Computed values

Compound & Symmetry & measured & Method & Compression modulus [GPa] \\
\hline
Nb4O7 & P-1 & - & r²SCAN & 100 \\
Sc12Co6Sn & Im-3 & - & r²SCAN & 78 \\
InMo3SeS2 & Pm & - & r2SCAN+rVV10 & 46 \\
Ba8Zr3Sb4O24 & Pm-3m & - & r²SCAN & 138 \\
Ru2ZrSn & Fm-3m & - & r²SCAN & 209 \\
CrIr3 & P63/mmc & - & r²SCAN & 317 \\
Ru2ZnSn & Fm-3m & - & GGA-PBEsol & 208 \\
X2-Lu2SiO5 & C2/c & bulk modulus 135 GPa & r²SCAN & 110 \\
Ca2AsI & R-3m & - & r²SCAN & 34 \\
Os2ZrSi & Fm-3m & - & r²SCAN & 262 \\
SrMnTeO6 & P312 & - & r²SCAN & 110 \\
In3Nb2O4 & P-3m1 & - & r2SCAN+rVV10 & 116 \\
Sc3BO6 & Pnma & - & r²SCAN & 177 \\
YbNb8C6As4 & P2/m & - & r²SCAN & 143 \\
AgAl4 & R-3m & - & r²SCAN & 98 \\
InGa2AlO6 & C2/m & - & r²SCAN & 173 \\